[rev-vdW-DF2] bilayer of α-In2Se3-type In2S3 (fourfold side down) on α-In2Se3-type In2S3 (fourfold side up) in AcBbA CbBaC stacking, site letters run upward through the stack, cations lowercase and anions uppercase (remark: not checked against measurements; a layer's own planes slip at some shifts, so it may keep its form only by symmetry): rigid-layer shear mode frequency = 15.1 cm⁻¹, rigid-layer LBM frequency = 23.8 cm⁻¹
[optB86b-vdW] antiparallel bilayer of GaS in AbbA BaaB stacking, site letters run upward through the stack, cations lowercase and anions uppercase (remark: not checked against measurements): rigid-layer shear mode frequency = 15.6 cm⁻¹, rigid-layer LBM frequency = 31.4 cm⁻¹
[rev-vdW-DF2] bilayer of α-In2Se3-type Ga2S3 (fourfold side up) on α-In2Se3-type Ga2S3 (fourfold side down) in AbBcA BcAaB stacking, site letters run upward through the stack, cations lowercase and anions uppercase (remark: not checked against measurements): rigid-layer shear mode frequency = 17.5 cm⁻¹, rigid-layer LBM frequency = 28.2 cm⁻¹